{"formula": "FeAg3F7", "sg": "Cmmm, #65", "case": "bromine on the fluorine site (BrF) (2-fold site), dopant: Br, 14.3%", "xc": "DFT-HSE06", "remark": "not the ground state", "average DOS within approximately ±0.4 eV of the Fermi level [states/eV per atom]": 0.123, "near-E_F spin polarization [%]": 99.55, "net magnetic moment of the simulation cell (spin only) [Bohr magnetons]": 4, "highest spin magnetic moment among all atomic sites [Bohr magnetons]": 4.135}
{"formula": "Sc4AgCu2Al", "sg": "R-3m", "xc": "DFT-PBEsol", "average DOS within approximately ±0.4 eV of the Fermi level [states/eV per atom]": 0.832}
{"formula": "Au2SiSb5Se6", "sg": "P1, #1", "case": "near configuration", "xc": "DFT-HSE06", "average DOS within approximately ±0.4 eV of the Fermi level [states/eV per atom]": 0.278}
{"formula": "Sr2MgAu3Al4", "sg": "C222, #21", "case": "lead on the aluminum site (PbAl) (site 1 of 3), 1/12 substitution", "xc": "WC", "average DOS within approximately ±0.4 eV of the Fermi level [states/eV per atom]": 0.474}
{"formula": "Rh2Ni5Al7", "sg": "P2/m, #10", "case": "neutral aluminum vacancy (VAl) (site 2 of 4), supercell size: 28 atoms", "xc": "DFT (LDA)", "average DOS within approximately ±0.4 eV of the Fermi level [states/eV per atom]": 0.465}
{"formula": "Zr3InN", "sg": "Cmcm, #63", "xc": "WC", "average DOS within approximately ±0.4 eV of the Fermi level [states/eV per atom]": 0.607}
{"formula": "Pt4Cu2Al9", "sg": "P-1, #2", "case": "neutral copper antisite on the platinum site (CuPt) (next to 8 Al, 1 Cu and 2 Pt), supercell size: 30 atoms", "xc": "HSE03", "average DOS within approximately ±0.4 eV of the Fermi level [states/eV per atom]": 0.191}
{"formula": "CaRu6P4", "sg": "P-6m2, #187", "case": "oxygen on the phosphorus site (OP) (9-fold site), 1/12 substitution", "xc": "DFT-PBEsol", "average DOS within approximately ±0.4 eV of the Fermi level [states/eV per atom]": 0.667}
{"formula": "V11Fe", "sg": "C2/m", "case": "neutral V vacancy (site 4 of 5), 24-atom cell", "xc": "r²SCAN+rVV10", "average DOS within approximately ±0.4 eV of the Fermi level [states/eV per atom]": 1.326}
{"formula": "Ru4Ir5", "sg": "I4/mmm, #139", "case": "neutral ruthenium vacancy (VRu), supercell size: 27 atoms", "xc": "DFT-HSE06", "average DOS within approximately ±0.4 eV of the Fermi level [states/eV per atom]": 0.757}
{"formula": "AuBiOS", "sg": "Cmme, #67", "case": "neutral hydrogen interstitial (H_i), supercell size: 32 atoms", "xc": "WC", "average DOS within approximately ±0.4 eV of the Fermi level [states/eV per atom]": 0.101}
{"formula": "TiPd2Zn", "sg": "I4/mmm, #139", "xc": "mBEEF", "remark": "doubtful: the average over energy may be far from the value at the Fermi level itself, and can even change the other way", "average DOS within approximately ±0.4 eV of the Fermi level [states/eV per atom]": 0.656}